According to PBE, the neutral zinc vacancy (VZn) (site 2 of 2) in magnesium zinc oxide Mg₄Zn₃O₇ [C2/m] (supercell size: 56 atoms) (remark: doubtful: the moment doesn't fit the electron count, so bands are partly filled on this k-mesh) has a net μ_spin per cell of 0.665 μ_B and a largest on-site spin moment of 0.111 μ_B.
According to RPBE+U, a vanadium-for-molybdenum substitution in wolframite-type MnMoO₄ (site fraction 1/4) (remark: doubtful) has a net μ_spin per cell of 0.126 μ_B and a largest on-site spin moment of 4.354 μ_B.